Simulation summary

orthorhombic AgInS₂ (silver indium sulfide) (space group #31) / r2SCAN+rVV10 / formation energy: -0.47 eV per atom
triclinic AuCH₅SBr₃ (space group #1) / r2SCAN+rVV10 / formation energy: -0.23 eV per atom
Li2CrTiSe4 (space group P2/m) / r2SCAN meta-GGA / formation energy: -1.24 eV per atom
tetragonal Ta₂Ce₃N₆ (space group #139) / r2SCAN meta-GGA / formation energy: -1.62 eV per atom
tetragonal AlRuCo₂C (space group #123) / r2SCAN meta-GGA / formation energy: -0.14 eV per atom
cubic AlW₃ (space group #223) / r2SCAN meta-GGA / formation energy: -0.08 eV per atom
monoclinic TcMg₂Na₃O₆ (space group #12) / r2SCAN meta-GGA / formation energy: -2.18 eV per atom
tetragonal CrHg₂Cs₂Br₄ (space group #139) / r2SCAN+rVV10 / formation energy: -1.25 eV per atom
rhombohedral Sn₂Pd₃Na₂ (space group #166) / r2SCAN meta-GGA / formation energy: -0.45 eV per atom
monoclinic RhLa₂Si₂ (space group #12) / r2SCAN meta-GGA / formation energy: -0.92 eV per atom
triclinic Nb₃Ca₁₃Si₈O₃₆ (space group #1) / r2SCAN meta-GGA / formation energy: -3.25 eV per atom
hexagonal Al₃MnSc₃Si₂ (space group #189) / r2SCAN meta-GGA / formation energy: -0.64 eV per atom
SrAu2Bi3 (space group C2/m) / r2SCAN+rVV10 / formation energy: -0.35 eV per atom
Rh2AgZn3 (space group Cmmm) / r2SCAN meta-GGA / formation energy: -0.37 eV per atom
monoclinic TiPuKO₅ (space group #15) / r2SCAN meta-GGA / formation energy: -2.96 eV per atom
trigonal Sn₂Na₂Ge₂O₇ (space group #147) / r2SCAN meta-GGA / formation energy: -1.77 eV per atom
monoclinic IrSc₂Ge₃ (space group #8) / r2SCAN meta-GGA / formation energy: -0.71 eV per atom
rhombohedral GaAg₃Sc₄ (space group #166) / r2SCAN meta-GGA / formation energy: -0.38 eV per atom
trigonal Ca₁₀As₆O₂₄S (space group #147) / r2SCAN meta-GGA / formation energy: -2.51 eV per atom
tetragonal Zn₈Rh₄Sr (space group #139) / r2SCAN meta-GGA / formation energy: -0.40 eV per atom
Zr3Zn3Ga2 (space group Cmcm) / r2SCAN meta-GGA / formation energy: -0.48 eV per atom
tetragonal Sn₂Pd₉Ta (space group #123) / r2SCAN meta-GGA / formation energy: -0.50 eV per atom
cubic AlRu₂Ge (space group #225) / r2SCAN meta-GGA / formation energy: -0.51 eV per atom
rhombohedral FePbO₃ (space group #148) / r2SCAN+U / formation energy: -1.30 eV per atom
CsScInTe3 (space group P21/m) / r2SCAN+rVV10 / formation energy: -1.10 eV per atom
Sr2Cu2In (space group Cmmm) / r2SCAN meta-GGA / formation energy: -0.20 eV per atom
monoclinic SnIrCa₄ (space group #15) / r2SCAN meta-GGA / formation energy: -0.53 eV per atom
orthorhombic CeLiGe₂ (space group #62) / r2SCAN meta-GGA / formation energy: -0.73 eV per atom
orthorhombic MnCuAs (copper manganese arsenide) (space group #62) / r2SCAN meta-GGA / formation energy: -0.25 eV per atom
orthorhombic TaSr₃As₄ (space group #62) / r2SCAN+rVV10 / formation energy: -1.07 eV per atom
orthorhombic Co₈PrP₅ (space group #59) / r2SCAN meta-GGA / formation energy: -0.63 eV per atom
triclinic NbLi₄CsO₅ (space group #2) / r2SCAN meta-GGA / formation energy: -2.40 eV per atom